Computed values

Within r2SCAN, an extra Cu atom in amorphous ZnSnO3 (mean over cells' lowest sites) (remark: not checked against measurements; a learned potential made the glass) is found to have a trap level Et − Ev (2+/1+) of 0.90 eV.
A surface Cu atom (bonded to 9 Cu, and to Cl and P of the adsorbate; 0.2 Å above the adsorbate-free surface's top heavy atom) beside reacted PCl3 (split into P (on Cu) and 3 × Cl (on Cu)) on clean (111) surface of copper (adsorbed at an areal density of 1.14/nm²) was studied in r2SCAN ΔSCF on r2SCAN+rVV10 geometries (remark: its lab check passed, but had no case like this; other products may be lower), where its Cu 2p3/2 core-level binding energy relative to EF (calibrated against one experimental peak) equals 932.49 eV, its ΔEB(Cu 2p3/2) relative to the substrate line equals -0.31 eV, its initial-state contribution to the Cu 2p3/2 core-level shift relative to the substrate peak equals -0.43 eV and its final-state term of ΔEB(Cu 2p3/2) relative to the substrate peak equals 0.12 eV.
The etch step (*Si)(*SiH)SiF2 + HF(g) + HF(g) → (*SiH)SiF3 + *SiH + HF(g) (HF breaking the Si-Si back bond, with a second HF as the proton's relay; once the site has reacted with 1 HF) on hydrogen-terminated silicon (110) with one Si-H bond per top-layer atom (periodic slab with a lateral area of 1.25 nm²) was studied in rev-vdW-DF2//r2SCAN+rVV10 (remark: not checked against measurements), where its energy change on co-adsorbing the two unreacted molecules (negative means bound) equals -0.68 eV, its E_rxn (non-interacting products minus non-interacting reactants) equals -1.81 eV, its energy of the adsorbed products relative to the separated reactants equals -1.92 eV and its desorption energy of the gas-phase product equals 0.11 eV.
Within r2SCAN+rVV10, pristine rutile TiO2(110) after substitution of 2 F for each of 1.7 O/nm² (lateral cell area of 1.15 nm²) (remark: a rebuilt layer, which a real surface needn't reach; from a provisional projection; sensitive to the slab's thickness) is found to have a mean ICOHP per F-Ti bond, added F with 1 Ti neighbors of -6.49 eV and a mean F-Ti bond order (ICOBI) for added F bonded to 1 Ti of 0.97.
Within PBEsol on rescaled r2SCAN geometries, a free-standing 1.91 nm thick (111) film of Au (Fm-3m) (8 atomic layers, 300 K, current along [10-1]) (remark: not checked against measurements) is found to have a ballistic-limit G/W of 22.7 G₀/nm, a Sharvin conductance per unit area of 0.932 ×10¹⁵ S/m², a conductance per unit cross section relative to bulk in the ballistic limit of 1.01 and a conductivity relative to bulk at the same constant relaxation time of 0.965.
the gas-phase reaction CoCp(CO) + SiH3NHSiH3 → CoH(N(SiH3)2)Cp(CO) (second reactant: a molecular model of an imide bridge; surface modeled: silicon nitride) was studied in PBE0-D3(BJ)//ωB97X-D3(BJ) (remark: not checked against measurements), where its enthalpy barrier at 298 K with respect to the free reactants on the singlet potential energy surface equals 77.9 kJ mol⁻¹.
the gas-phase protolysis Pt(MeCp)(CH3)3 + CH3OH → Pt(CH3O)(MeCp)(CH3)2 + CH4 was studied in transition-state theory with Eckart tunneling on r2SCAN-D4//ωB97X-D3(BJ) (remark: the same calculation in ωB97M-V missed its lab check on rates), where its log₁₀[k∞(100 °C)/(cm³ molec⁻¹ s⁻¹)] equals -34.9, its log₁₀[k∞(200 °C)/(cm³ molec⁻¹ s⁻¹)] equals -30.7, its log₁₀[k∞(300 °C)/(cm³ molec⁻¹ s⁻¹)] equals -28.0 and its log₁₀[k∞(400 °C)/(cm³ molec⁻¹ s⁻¹)] equals -26.0.
Within PBEsol on r2SCAN+rVV10 geometries, a free-standing (101) film of 4 cation layers cut from polar orthorhombic (Pca21) Hf0.5Zr0.5O2 (polar axis c, Hf and Zr in alternate planes, with 3 H2O taken up on each face and 1 × (H⁺ taken off on the positive face and H⁺ added on the negative face) per 37 Å² cell) (remark: not checked against measurements; sensitive to the arrangement of H) is found to have a vacuum-level shift on going from the negatively to the positively polarised face of 1.01 eV.
the gas-phase dissociative ionization e⁻ + CH3CF=CH2 → CH2CFCH2 + H⁺ + 2 e⁻ (parent molecule: 2-fluoropropene) was studied in r2SCAN-D4//ωB97X-D3(BJ), where its thermochemical threshold at 0 K equals 17.13 eV.
A C atom (in CO; bonded to O, and to Ni of the surface) of reacted COS (split into CO (on Ni) and S (on Al and Ni)) on clean NiAl(110) (adsorbed at an areal density of 1.08/nm²) was studied in r2SCAN ΔSCF on r2SCAN+rVV10 geometries (remark: its lab check passed, but had no case like this; other products may be lower), where its C 1s core-level binding energy relative to EF (calibrated against one experimental peak) equals 286.18 eV.
The reaction Sn (second layer) + Si (top layer) → Sn (top layer) + Si (second layer) (direct exchange between the top two layers; the two bonded atoms swap places directly, with no adatom or vacancy to help) on H-terminated Si(001)-(2×1) under −1.5% biaxial strain (2.29 nm² slab cell) was studied in HSE06-D3(BJ)//r2SCAN+rVV10 with a ωB97M-V cluster correction (remark: not checked against measurements), where its reaction energy ΔE equals 0.04 eV.
Within B3LYP-D4/C-PCM with no outer waters, aqueous [Ge(C2H4NO2)2(OH)2] (octahedral, singlet, ligand bound by 2 amine N and 2 carboxyl O; ligand, in any protonation state: glycinate) is found to have a harmonic frequency of the highest-energy normal mode of 3800 cm^-1.
Within r2SCAN, CoSi2 (Fm-3m) (fluorite-type structure, in compression along [111], other stresses relaxed) (remark: past the first instability in r2SCAN) is found to have a minimum Christoffel stiffness over all directions and polarizations (8% strain in compression) of -2.7 GPa, a minimum Christoffel stiffness over all directions and polarizations (12% strain in compression) of -45.9 GPa and a minimum Christoffel stiffness over all directions and polarizations (18% strain in compression) of -130.4 GPa.
Within rev-vdW-DF2, pseudomorphic Os on monolayer WS2 (remark: the same calculation in r2SCAN+rVV10 missed its lab check on wetting) is found to have a formation energy per atom of monolayer 1 relative to the unstrained bulk metal (negative = wetting) of 3.87 eV, a ΔEf (ML 2) per atom vs. unstrained bulk metal of 0.47 eV, a ΔEf (ML 3) per atom vs. unstrained bulk metal of 0.81 eV, a change in surface free energy from the first ML at 0 K, with the metal chemical potential set to the bulk metal of 7.11 J/m2 and an Eb per atom at 1 ML vs. free atoms (positive = bound) of 4.84 eV.
An O atom (bonded to 3 Ga at 1.84 to 1.95 Å) (the lower in coupling of 2 such) in amorphous In-Ga oxide (In:Ga = 1:5) (defect-free, quenched sample 2) was studied in HSE06 on r2SCAN geometries (remark: such values missed their lab check; a learned potential made the glass), where its electric quadrupole coupling constant C_Q of the O-17 nucleus equals 4.98 MHz.
The reaction O-H* + Hf(NMe2)4 → O-Hf(NMe2)3* + HNMe2 (Hf(NMe2)4 = tetrakis(dimethylamido)hafnium) at a full inhibitor layer of pivalic acid (bound by tBuCOOH + OH* → C5H9O2* + H2O; 3.3 per nm²) on amorphous HfO2 with 6.7 OH per 100 Å² of surface (1.19 nm² slab cell, gas phase at 10 Pa) was studied in transition-state theory on ωB97M-V//r2SCAN+rVV10 (remark: not checked against measurements; a surface atom is drawn up, over an unknown barrier; an unconfirmed saddle; one patch of a glass that a learned potential made; with estimated vibrations), where its log₁₀ of the net reaction rate per surface site (s⁻¹) at 150 °C, side reactions ignored equals -29.0, its log₁₀ of the net reaction rate per surface site (s⁻¹) at 250 °C, side reactions ignored equals -24.5 and its log₁₀ of the net reaction rate per surface site (s⁻¹) at 350 °C, side reactions ignored equals -21.4.
The band of the O-H stretch of OH bonded to Hf and Si (one mode per cell) at the reacting site before the step Hf-O-H* + HfCl4 → Hf-O-HfCl3* + HCl (earlier: HfCl4 binds at O-H and loses Cl as HCl, then H2O replaces the grafted group's Cl with OH, releasing HCl (three times)) on low-cristobalite SiO2(101) (single-silanol coverage: 4.9 nm⁻²) (lateral cell size 1.6 nm²) was studied in PBEsol (remark: such values missed their lab check in r2SCAN+rVV10), where its ν̃_harm equals 3541 cm^-1.
Within scalar-relativistic PBE0, an isolated Cu⁰–Xe⁰ atom pair (lowest-lying state found, measured from the free-atom dissociation limit) (remark: not checked against measurements) is found to have a potential energy of interaction with the atoms 1.3 Å apart of 42.99 eV, a potential energy of interaction with the atoms 1.4 Å apart of 28.16 eV, a potential energy of interaction with the atoms 1.5 Å apart of 18.46 eV, a potential energy of interaction with the atoms 1.6 Å apart of 12.05 eV, a potential energy of interaction with the atoms 1.8 Å apart of 5.023 eV and a potential energy of interaction with the atoms 2 Å apart of 2.026 eV.
amorphous-phase Mo50Al50 (melt-quench model) was studied in LDA on PBEsol geometries (remark: a learned potential made the glass), where its D(EF) equals 0.58 states/(eV atom).
Within r2SCAN+rVV10, the etch step (*Ge)3GeH + H2O(g) + NH3(g) → (*Ge)3Ge(OH) + H2(g) + NH3(g) (H2O replacing H, with NH3 as the proton's relay) on hydrogen-terminated germanium (111) with one Ge-H bond per top-layer atom (periodic slab with a lateral area of 1.25 nm²) (remark: this method missed its lab check on barriers) is found to have an energy barrier from the adsorbed reactants to the transition state of 1.31 eV, an ETS (relative to separated reactants) of 0.73 eV and a reverse barrier from the adsorbed products of 1.01 eV.
Within r2SCAN-D4//ωB97X-D3(BJ), the gas-phase dissociative electron attachment e⁻ + SnCl3(NHtBu) → SnCl3⁻ + NHtBu (remark: not checked against measurements) is found to have a thermochemical threshold at 0 K of -1.39 eV.
a vacancy of Se in free-standing monolayer 1T-PtSe2 was studied in HSE06, where its lowest-energy charge state for a mid-gap Fermi level equals 0.00 e, its highest stable charge state equals 1 e and its lower limit of the stable charge-state range equals -1 e.
Within r2SCAN, an interstitial N atom (N(i)) in tetragonal lead titanium oxide (remark: this charge state isn't settled) is found to have a net atomic charge of N from Bader analysis, defect charge state +3 of 0.40 e, a net atomic charge of N from Bader analysis, defect charge state 0 of -0.46 e, a net atomic charge of N from Bader analysis, defect charge state -1 of -0.75 e and a net atomic charge of N from Bader analysis, defect charge state -3 of -1.38 e.
Within PBE0-D3(BJ)//ωB97X-D3(BJ), the gas-phase ion-pair formation e⁻ + SbCl2(OMe) → SbCl2⁻ + OCH3⁺ (rearranged) + e⁻ (remark: not checked against measurements; a ground state's spin is unsure) is found to have a thermochemical threshold at 0 K of 8.50 eV.
the reaction AlH(Cp)* → Al(Cp)* + H* on Al-terminated Al3Ti(110) was studied in RPBE//rev-vdW-DF2 (remark: this method puts whole depositions too far uphill), where its ΔEr (each adsorbed species calculated separately) equals -0.05 eV.
Within RPBE//rev-vdW-DF2, the cyclo-CH2CH2CH2CH2CH adsorption structure on CoAl(110) with Al/Co surface termination (remark: the same calculation in rev-vdW-DF2 missed its lab check) is found to have an E_form using CH4 gas and H2 gas as references of 5.37 eV.
Within RPBE//r2SCAN+rVV10, the reaction C2H3O2* → C2H3O* + O* at a full inhibitor layer of acetic acid (bound by AcOH → C2H3O2* + ½ H2; 6.8 per nm²) on bare cobalt(0001) (lateral cell area: 1.47 nm²) (remark: r2SCAN+rVV10 missed its lab check on layers' densities and losses; other bonds change too) is found to have an activation energy Ea of 1.52 eV.
A Si atom (in ClH2Si; bonded to 2 H and Cl, and to O of the surface) of reacted SiH2Cl2 (split into ClH2Si (on O) and Cl (on Mo)) on O(2×1)/Mo(110) with threefold-hollow adsorption at θ_O = 0.5 (adsorbed at an areal density of 0.89/nm²) was studied in PBEsol ΔSCF on r2SCAN+rVV10 geometries (remark: not checked against measurements; other products may be lower), where its Si 2p3/2 core-electron binding energy shift (ΔCEBE) from Si attached to 2 H and 2 Cl in an isolated SiH2Cl2 molecule after adding the work function of the surface without adsorbate equals -1.56 eV.
An In atom (with a share of the trapped electrons; neighbours O at 2.10, 2.13, 2.21 and 2.21 Å; nearest metal In at 3.11 Å; 4.67 Å from the defect) at interstitial H (charge -1; as a hydroxyl; nearest metals In at 2.5 Å, In at 2.5 Å, In at 2.8 Å, In at 3.0 Å and In at 3.1 Å) in amorphous In-Ga oxide (In:Ga = 3:1) was studied in HSE06 on r2SCAN geometries (remark: such values missed their lab check, which had only other elements; a learned potential made the glass; it may ionize in a larger cell; metals trap two of the electrons, and in HSE06 such forms are almost never as stable as charge +1; includes a lasting rearrangement of the glass), where its ¹¹⁵In nuclear quadrupole coupling constant (C_Q) equals 201 MHz and its electric field gradient asymmetry parameter equals 0.54.
Within RPBE//rev-vdW-DF2, the reaction O2* → 2 O* on Ir(111) precovered with 9.7 O per nm² (1.03 nm² cell) (remark: not checked against measurements; the layer rearranges into a higher form than its reference, and a lower one may exist; the search may have missed a lower arrangement of the layer) is found to have a ΔEr (each adsorbed species calculated separately) of -0.81 eV.
Within PBEsol on r2SCAN geometries, K interstitial in a-WO3 (defect charge +1, EF at mid-gap, mean over cells (lowest-energy site in each)) (remark: not checked against measurements; a learned potential made the glass) is found to have a heat of solution relative to bulk K of -4.72 eV and an insertion energy relative to an isolated K atom of -5.65 eV.
Within PBEsol, t-phase ZrO2 (space group P42/nmc) with 6.25 cation% Ce (lattice-matched to the polar phase's (111) plane under -2% biaxial strain, own minimum-energy orientation, cation disorder from a single Zr30Ce2O64 SQS) (remark: not checked against measurements) is found to have an average ion-clamped dielectric constant ε∞ of 5.73.